Calculated properties

| Formula | Case | Functional | Remark | Result |
|---|---|---|---|---|
| dissociation step *CH3NH2 → *CH3 + *NH2 on the (0001) facet of Co | - | RPBE//rev-vdW-DF2 | not checked against measurements | reaction energy E_rxn, non-interacting separate adsorbates 0.15 eV |
| surface reaction CH3CH(CH3)N_ads → CH3C(CH3)N_ads + H_ads on single-crystal Ni(111) | - | rev-vdW-DF2 | not checked against measurements | reaction energy E_rxn, non-interacting separate adsorbates -0.07 eV |
| reaction Ta((CH3)3CNH)(NH3)* → Ta((CH3)3CN)(NH3)* + H* on N-terminated ε-TaN(10-11) | - | optB88-vdW//rev-vdW-DF2 | this method puts whole depositions too far uphill | reaction energy E_rxn, non-interacting separate adsorbates -0.89 eV |
| reaction Co(acac)2* + H* → Co(acac)* + Hacac* on Co/Si-terminated CoSi(100) | Hacac: acetylacetone (enol), acac: acetylacetonate | optB88-vdW//rev-vdW-DF2 | this method puts whole depositions too far uphill | reaction energy E_rxn, non-interacting separate adsorbates -0.13 eV |
| (0001) surface of β-Si3N4 with 6.0 OH and 6.0 NH groups per square nanometre | reaction O-H* + HfCp2Cl2 → O-Hf(C5H5)2Cl* + HCl (HfCp2Cl2 = dichlorobis(cyclopentadienyl)hafnium), supercell area of 1.50 nm² | HSE06-D3(BJ)//r2SCAN+rVV10 | not checked against measurements; the slab has a lower form | reaction energy to the adsorbed products, relative to the separated reactants -0.40 eV; net reaction energy with reactants and products at infinite separation 0.00 eV; annealed-surface reaction energy, separated reactants to separated products -0.42 eV; desorption energy E_des of the gas-phase product 0.40 eV |
| hydroxylated monoclinic ZrO2(-111) with 4.5 bridging OH/nm² | reaction O-H* + O-Zr(NMe2)3* → (O)2Zr(NMe2)2* + HNMe2 (later ligand exchange; following O-H* + Zr(NMe2)4 → O-Zr(NMe2)3* + HNMe2; the grafted Zr is bonded to two O of the surface), surface supercell of 1.33 nm² | ωB97M-V//r2SCAN+rVV10 | not checked against measurements | best-site reaction energy, products separated 0.99 eV; reaction energy to the adsorbed products, before desorption 0.73 eV |
| reaction cyclo[CH(SiH2)CHCHCHCH]* → cyclo[CH(SiH)CHCHCHCH]* + H* on Ni/Si-terminated NiSi(010) (axes b < a < c) | - | rev-vdW-DF2 | not checked against measurements | reaction energy E_rxn, non-interacting separate adsorbates -0.19 eV |
| biaxially strained Cl-covered Si(001)-(2×1), ε = +3.0% | reaction Ge (second layer) + Si (top layer) → Ge (top layer) + Si (second layer) (direct exchange between the top two layers; the two bonded atoms swap places directly, with no adatom or vacancy to help), surface supercell of 2.51 nm² | RPBE//r2SCAN+rVV10 | not checked against measurements | reaction energy (ΔE_rxn) 0.29 eV |